compound & case & theory & remark & base-10 logarithm of the per-bond Eyring rate in s⁻¹ at 80 °C and an etchant concentration of 1 mol L⁻¹ \\
\hline
oxidation of the Si–Si bond in the silicon cluster model Si(SiH3)3–SiH3 by aqueous peracetic acid & single-step oxidation in 1 M etchant, 3 extra water molecules treated explicitly & PBE0-D3(BJ)/SMD//B3LYP-D4 & this method missed its lab check; the change with temperature is unreliable & -2.9 \\